First-principles data

- chopinite tribasic magnesium phosphate [P21/c]: DFT-HSE06 computed smallest direct gap 7.28 eV, crystallographic density Dx 3.04 g/cm^3, energy above the convex hull of competing phases 14 meV atom⁻¹; vs experiment: density 2.76 g/cm³ (farringtonite)
- YAgHfSe4 [P4122], (210) surface: DFT-r2SCAN specific surface energy 0.64 J m⁻²
- Rh2GeAs [Pmn21], (001) surface: DFT-r2SCAN specific surface energy 1.61 J m⁻²
- Y2NiS [Cmcm]: DFT-HSE06 computed band gap Eg 0.00 eV
- LaNiIr [Imma]: DFT-r2SCAN magnetic moment 0.00 μB/atom
- spinel cobalt(II,III) sulfide: DFT-r2SCAN compression modulus 107 GPa
- TaGaAs [C2/m], (20-3) surface: DFT-r2SCAN specific surface energy 1.29 J m⁻²
- TlSc2InTe4 [R-3m]: r2SCAN+rVV10 V/N 30.6 Å^3/atom
- Y6Mg3O2N2Se6F2 [P-1], (112) surface: DFT-r2SCAN (remark: on (112), next to N and Y) Ea(H2* dissociation, r2SCAN) 0.49 eV, r2SCAN activation energy for H2 dissociation from the gas phase 0.35 eV, r2SCAN energy of H2 fragments coadsorbed on neighboring sites 0.05 eV, TS energy for H2 bond scission calculated with the r2SCAN meta-GGA 0.35 eV
- ScSnSbO6 [P42nm]: DFT-r2SCAN V/N 11.9 Å^3/atom
- Co15Ni2Sn [Cmcm]: DFT-r2SCAN weighted surface energy of the Wulff shape 0.90 J m⁻², surface area fraction of the dominant form on the equilibrium crystal shape 73 %, elongation of the equilibrium morphology 1.01
- Zr7AgGa2 [P4/mmm], (100) surface: DFT-r2SCAN specific surface energy 1.69 J m⁻²
- Cs4Li4Cu2Ga2Se5S3 [C2]: DFT-r2SCAN computed smallest direct gap 1.89 eV
- NaLaSe2 [C2/m]: DFT-r2SCAN compression modulus 39 GPa
- β-manganese(II) selenide: r2SCAN+rVV10 compression modulus 54 GPa
- Mg3HgTe4 [P-43m]: HSEsol magnetic moment 0.00 μB/atom
- LiSr2AsSe [P63/mmc]: r2SCAN+rVV10 crystallographic density Dx 4.25 g/cm^3, energy above the convex hull of competing phases 3 meV atom⁻¹, atomisation energy per atom 3.94 eV atom⁻¹
- Ba2La2Bi3 [R-3m]: r2SCAN+rVV10 crystallographic density Dx 6.31 g/cm^3, energy above the convex hull of competing phases 125 meV atom⁻¹, atomisation energy per atom 4.03 eV atom⁻¹
- τ1-Fe3Al3Si2, (011) surface: DFT-r2SCAN specific surface energy 1.78 J m⁻²
- PbCdS2 [Fd-3m]: r2SCAN+rVV10 ΔHf -0.69 eV atom⁻¹
- ZnAl2P2S [P3m1]: HSE06 with spin-orbit coupling where it matters, averaged at 300 K direction-averaged hole mass from HSE06 1.10 m₀
- InGaAl4Te6 [Cm]: HSE06+D3 computed smallest direct gap 1.67 eV, computed Eg^SOC 0.97 eV, crystallographic density Dx 4.87 g/cm^3, energy above the convex hull of competing phases 36 meV atom⁻¹
- W3SeS5 [Cmc21]: r2SCAN+rVV10 ΔHf -0.86 eV atom⁻¹
- Rh4GaGeAs2 [Pm]: r2SCAN+rVV10 compression modulus 181 GPa